Simulation summary

Compound & Space group & Case & Method & Drift mobility at room temperature [cm2/V·s] & μ$_w$ (300 K) [cm2/V·s] & Diffusion constant at room temperature [cm²/s] & Momentum relaxation time at room temperature [fs] & Percent of resistivity from LA and TA phonons (rounded to the nearest 5%) & Conductivity effective mass m*$_c$ at room temperature [m0] \\
\hline
monoclinic zirconia & - & conduction-band electrons & PBEsol on HSE06 bands & 19 & 76 & 0.49 & 18 & 10 & 1.7 \\
ferroelectric LiTaO3 & R3c & holes & PBEsol on HSE06 bands+SOC & 5.3 & 51 & 0.14 & 8.7 & 10 & 2.9 \\